First-principles data

With HSE, we obtain for La3Sn4Ge2 in C2/m (on the lattice of La3Al4Ge2) a calculated band gap of 0.00 eV.

With HSE, we obtain for Zr3TaGe2 in P-3m1 a calculated band gap of 0.00 eV.

Calculations on ZrMn4In in #216 (↑↑↓↓ spin order) with HSE yield a calculated band gap of 0.00 eV.

With TPSSh, we obtain for PbZn4Se5 in I-4m2 a calculated band gap of 1.67 eV.